MACE-MPA-0+D3(BJ) (machine-learned potential) gives CaTaNbO6 in No. 216 a frequency of the lowest Γ-point optical mode (negative values denote imaginary frequencies) of -179.4 cm^-1.
PBEsol predicts that Co5Pd in R32 (-2% uniaxial strain along [1-100]) has a lattice constant a of 4.311 Å, a lattice parameter c of 12.20 Å, a density of 10.03 g/cm3, a mean nearest-neighbour distance of 2.450 Å, a distance from cobalt to the closest atom in its first coordination shell of 2.427 Å and a longest Co–X distance (X = first-shell neighbor) of 2.553 Å.